{"formula": "SnBi₄S₇", "sg": "Cm, #8", "case": "constrained to the GeBi₄S₇ lattice", "xc": "r2SCAN+rVV10", "mean distance to the nearest neighbour [Å]": 2.754, "mean distance from the Sn site to its 6 nearest neighbours [Å]": 2.815}
{"formula": "Hf₂Zr₄MnSn₂", "sg": "Amm2, #38", "xc": "r²SCAN", "energy of formation [eV per atom]": -0.31}